Computed values

According to r²SCAN+rVV10, Hf2N2Po (C2/c) has a D_calc of 10.44 g/cm³, a decomposition energy (negative if stable) of 45 meV atom⁻¹ and an atomization energy per atom of 6.65 eV per atom.
According to DFT-PBE, H3CO–Si–Si(NH)–OCH3 dimers at +1.5% strain has a ΔE(strain + steric) of 1.08 eV per dimer and an ionisation energy of 3.35 eV.